Q: What does r2SCAN meta-GGA give for AgBa2Li3Te4 (#26)?
A: The calculated least direct gap is 1.99 eV.

Q: What does r2SCAN+rVV10 give for Bi8Cu3LiTe2 (#166)?
A: The energy of formation is -0.09 eV/atom.

Task: estimate the r2SCAN meta-GGA result for CuNbN2 (R-3m).
Answer: energy of formation -0.58 eV/atom

Q: What does r2SCAN meta-GGA give for 4H-gallium mononitride (#186)?
A: The lattice thermal conductivity along a at 300 K by the Boltzmann equation in r2SCAN is 183.52 W/(m K), the lattice thermal conductivity along b at 300 K by the Boltzmann equation in r2SCAN is 183.52 W/(m K), the lattice thermal conductivity along c at 300 K by the Boltzmann equation in r2SCAN is 158.23 W/(m K), the free path beyond which half of the heat is carried at 300 K by the Boltzmann equation in r2SCAN is 287.8 nm, the mean lattice thermal conductivity with one isotope of each element at 300 K by the Boltzmann equation in r2SCAN is 241.78 W/(m K) and the share of the heat-carrying phonons' scattering that is by four-phonon collisions at 300 K by the Boltzmann equation in r2SCAN is 5.5 %.
As measured, GaN (wurtzite, P63mc) has a thermal conductivity of 215 W/(m K) (in the basal plane, low defect density, natural isotopes) and a thermal conductivity of 225 W/(m K) (along c, low defect density, natural isotopes).

Q: What does r2SCAN+rVV10 give for the (101) surface of Be2SiAs2Te (I-4m2) (remark: may be polar)?
A: The surface energy is 1.00 J/m2.

Q: What does r2SCAN+rVV10 give for Te4S (#5) (temperature: 300)?
A: The lattice thermal conductivity in its best direction at 300 K by the Boltzmann equation in r2SCAN is 1.15 W/(m K), the mean lattice thermal conductivity with one isotope of each element at 300 K by the Boltzmann equation in r2SCAN is 0.82 W/(m K), the share of the heat-carrying phonons' scattering that is by four-phonon collisions at 300 K by the Boltzmann equation in r2SCAN is 8.9 %, the free path beyond which half of the heat is carried at 300 K by the Boltzmann equation in r2SCAN is 16.9 nm, the lattice thermal conductivity along a at 300 K by the Boltzmann equation in r2SCAN is 0.96 W/(m K) and the lattice thermal conductivity along b at 300 K by the Boltzmann equation in r2SCAN is 0.68 W/(m K).

Task: estimate the HSE06 hybrid DFT result for Sc2(CH2O2N)(OCN)(OH)3F (#1).
Answer: static permittivity 7.1

Q: What does r2SCAN meta-GGA give for TaNb2O6 (P42/mnm)?
A: The net moment is 0.00 μB/atom.

Task: estimate the HSE06 hybrid DFT result for Sc4Zr3O12 (P-1).
Answer: lattice thermal conductivity in its best direction at 300 K by the Boltzmann equation in HSE06 3.98 W/(m K)

Q: What does r2SCAN meta-GGA give for Sc12C5S7 (#10)?
A: The bulk modulus is 126 GPa.

Task: estimate the r2SCAN meta-GGA result for AgLiSb2Se4 (#11).
Answer: energy of formation -0.47 eV/atom

Q: What does r2SCAN+rVV10 give for Al2GaSi2As3 (#186)?
A: The energy of formation is -0.37 eV/atom.

Q: What does r2SCAN+rVV10 give for zinc carbodiimide (#119)?
A: The net moment is 0.00 μB/atom.

Q: What does r2SCAN+rVV10 give for CsScO2 (P21/c)?
A: The density is 4.02 g/cm³ and the cohesive energy is 5.58 eV/atom.

Task: estimate the r2SCAN meta-GGA result for W6BaBr3Cl11 (#1).
Answer: shear modulus 4 GPa and Young's modulus 11 GPa

Task: estimate the Meep, on r2SCAN+rVV10 with the gap of HSE06 result for zinc-blende magnesium telluride.
Answer: wire-grid extinction ratio at 248 nm 56.7 dB and wire-grid transmittance at 248 nm 25 %

Task: estimate the r2SCAN meta-GGA result for Sn2Au2TiCa (#122).
Answer: energy of formation -0.58 eV/atom

Q: What does r2SCAN meta-GGA give for ordered CdSe0.25S0.75 (#31)?
A: The lattice thermal conductivity in its best direction at 300 K by the Boltzmann equation in r2SCAN is 8.37 W/(m K) and the share of the lattice thermal conductivity in r2SCAN at 300 K that is left in grains of 50 nm is 29 %.

Q: What does r2SCAN+U give for iron metagermanate (#2) (temperature: 300) (remark: without scattering by spins)?
A: The lattice thermal conductivity in its best direction at 300 K by the Boltzmann equation in r2SCAN+U is 15.84 W/(m K), the mean lattice thermal conductivity with one isotope of each element at 300 K by the Boltzmann equation in r2SCAN+U is 10.82 W/(m K), the lattice thermal conductivity along a at 300 K by the Boltzmann equation in r2SCAN+U is 15.56 W/(m K), the lattice thermal conductivity along b at 300 K by the Boltzmann equation in r2SCAN+U is 10.66 W/(m K) and the lattice thermal conductivity along c at 300 K by the Boltzmann equation in r2SCAN+U is 6.26 W/(m K).

Task: estimate the r2SCAN meta-GGA result for iridium ditelluride (#10) (wavelength: 1550, thickness: 10).
Answer: least plasma energy over polarisations 1.45 eV, ratio of the second-greatest to the greatest of the three principal plasma energies 0.57, reflectance at 1550 nm 55 %, plasmonic quality −ε1/ε2 at 1550 nm 0.00, lightness L* 76 and redness a* -2

Q: What does r2SCAN meta-GGA give for ScAgS2 (#227)?
A: The net moment is 0.00 μB/atom.

Task: estimate the r2SCAN+rVV10 result for AgBiHg2Ti4O12 (Immm).
Answer: shear modulus 83 GPa and Young's modulus 221 GPa

Q: What does r2SCAN meta-GGA give for InBO2 (#161)?
A: The volume is 16.2 Å³/atom.

Q: What does r2SCAN+rVV10 give for NaNbO2 (P63/mmc)?
A: The net moment is 0.00 μB/atom.